Simulation summary

crystal & space group & case & method & remark & E$_{form}$ [eV per atom] & measured \\
\hline
Pb3TeSeBr2 & P-1 & - & rev-vdW-DF2 & doubtful: it includes the strain energy of another functional's geometry & -0.7 & - \\
Mg2Zr2Ti & I4/mmm & - & LDA & doubtful: it includes the strain energy of another functional's geometry & 0.0 & - \\
RhPt$_4$ & I4/m & - & PBEsol & - & 0.0 & - \\
Mn$_3$Co$_2$Pt$_3$Ni$_4$ & P4mm & - & PET-OMat-S (machine-learned potential) & - & -0.1 & - \\
Li$_3$Hg$_2$In$_3$SeS$_7$ & P1 & - & TPSS & doubtful: it includes the strain energy of another functional's geometry & -0.7 & - \\
wolframite-type MgWO$_4$ & - & - & LDA & doubtful: it includes the strain energy of another functional's geometry & -2.8 & formation enthalpy = -1516 kJ/mol, or -2.619 eV/atom (298 K) \\
Ba$_2$ZrTaO$_6$ & Fm-3m & - & LDA & - & -3.5 & - \\
ordered Sb$_2$S$_{1.5}$Te$_{1.5}$ & P2/m & - & rMS-RPBEl & doubtful: it includes the strain energy of another functional's geometry & -0.1 & - \\
FeGe2 & I4/mcm & - & PBEsol & - & -0.2 & - \\
Hf$_2$ZrNi$_2$Pd$_2$As$_4$ & Fmm2 & - & r2SCAN & - & -0.8 & - \\
GeSc$_2$Te$_4$ & I-4m2 & - & vdW-DF3-opt1 & - & -0.8 & - \\
Sc$_5$MnCu$_4$ & P4/mmm & - & HSE06 & doubtful: it includes the strain energy of another functional's geometry & -0.1 & - \\
LaY5As5P & Cm & - & r2SCAN & - & -1.8 & - \\
Hf3Zr2SSe9 & Cm & sheet, 1 layer & rVV10 & - & -1.2 & - \\
Pt$_6$Zn$_8$Al & R-3 & - & r2SCAN & - & -0.5 & - \\
LaGe$_3$ & R-3m & - & SevenNet-l3i5 (machine-learned potential) & - & -0.5 & - \\
CdSn$_3$Se$_4$ & R-3m & - & PBEsol & - & -0.4 & - \\
BaRh6SrZn4 & P6/mmm & - & HSE06 & - & -0.4 & - \\
MgYCu$_4$ & F-43m & - & LAK & doubtful: it includes the strain energy of another functional's geometry & -0.2 & - \\
TiVMo$_2$N$_4$ & P-6m2 & - & PBEsol & - & -1.1 & - \\
CaTa$_3$O$_8$ & Cm & - & r2SCAN & - & -3.1 & - \\
Y$_5$NiSe$_4$ & I4/m & - & r2SCAN & - & -1.7 & - \\
Ba$_2$Sr$_2$IrS$_6$ & R32 & - & LDA & doubtful: it includes the strain energy of another functional's geometry & -1.8 & - \\
WRu$_2$Zn & Fm-3m & - & BLYP & doubtful: it includes the strain energy of another functional's geometry & -0.1 & - \\